DFT results

Calculations on Al3GaInN5 [Imm2, No. 44] with DFT-PBEsol yield a calculated band gap E_g of 1.72 eV.
With DFT-HSE06, we obtain for Ca2CdNi2 [Immm] a calculated band gap E_g of 0.00 eV.
Calculations on Al3GaN3As [P3m1, No. 156] with HSE12s yield a calculated band gap E_g of 0.00 eV.
Calculations on ZnAgHf [P-6m2, No. 187] with DFT-r2SCAN yield a calculated band gap E_g of 0.00 eV.
With CAM-B3LYP, we obtain for Zr2HfO6 [Cm, No. 8] a calculated band gap E_g of 9.00 eV.
With WC, we obtain for Cs2RbTlPd2S4 [Cm] (+2.25% shear strain between [001] and [010]) a calculated band gap E_g of 1.05 eV.
With r²SCAN+rVV10, we obtain for Fe3Si [Fm-3m] (-1.2% uniaxial strain along [110]) a calculated band gap E_g of 0.00 eV. Experimentally, unstrained Fe3Si (Fm-3m) has a band gap of 0 eV (metallic, no gap).
Calculations on As2Se3 [C2/m, No. 12] (-1.5% uniaxial strain along [010], other dimensions held) with HSE06+D3(BJ) yield a calculated band gap E_g of 0.84 eV. As measured, unstrained As2Se3 (amorphous) has an optical gap of 1.76 eV (Tauc plot).
With DD-r²SCANH, we obtain for RbHI2 [C2/c, No. 15] (on the lattice of CsHI2) a calculated band gap E_g of 6.20 eV.
With r²SCAN0, we obtain for SrSbBiO6 [P312, No. 149] (-3% uniaxial strain along [11-20]) a calculated band gap E_g of 4.43 eV.
Calculations on CuRhTi [C2/c, No. 15] (+3% biaxial strain in the (010) plane) with BLYP yield a calculated band gap E_g of 0.00 eV.
Calculations on SiTe [P6_3/mmc, No. 194] with DFT-HSE06 yield a calculated band gap E_g of 0.00 eV. In experiments on SiTe (amorphous), the optical gap is 1.24 eV (mobility edge to mobility edge transition, pump-probe reflectivity).
With DFT-r2SCAN, we obtain for Cu3Pd [R-3m, No. 166] a calculated band gap E_g of 0.00 eV. Experimentally, Cu3Pd (Fm-3m) has a band gap of 0 eV (a metal, no gap).
Calculations on AlIr2Ti [Fm-3m, No. 225] with rVV10 yield a calculated band gap E_g of 0.00 eV.
Calculations on CuLiTe [F-43m, No. 216] with DFT-HSE06 yield a calculated band gap E_g of 2.13 eV.
With TASK, we obtain for WAl6O12 [R-3, No. 148] (at 6 GPa) a calculated band gap E_g of 4.02 eV.
Calculations on Ni2VZrGe4 [P4mm, No. 99] (on the lattice of ZrTiNi2Ge4) with DFT-HSE06 yield a calculated band gap E_g of 0.00 eV.
Calculations on AlGa2Y2N5 [R3m, No. 160] with revPBE0 yield a calculated band gap E_g of 3.31 eV.
With LDA (VWN), we obtain for Sn3Se4Te2 [P-3m1] a calculated band gap E_g of 0.00 eV.
Calculations on AlNaAsH [P6_3mc, No. 186] (on the lattice of NaAlPH) with DFT-HSE06 yield a calculated band gap E_g of 2.64 eV.
Calculations on alpha-Zn2V2O7 [C2/c] with DFT-HSE06 yield a calculated band gap E_g of 4.28 eV.
Calculations on ZnCd2BeTe4 [R3m, No. 160] (+3% biaxial strain in the (0001) plane, other dimensions held) with DFT-HSE06 yield a calculated band gap E_g of 1.76 eV.
Calculations on CsO2Cl [C2/c] with DD-r²SCANH yield a calculated band gap E_g of 7.51 eV.
Calculations on As4S3O [P1, No. 1] (+1.5% biaxial strain in the (001) plane) with N12-SX yield a calculated band gap E_g of 0.99 eV.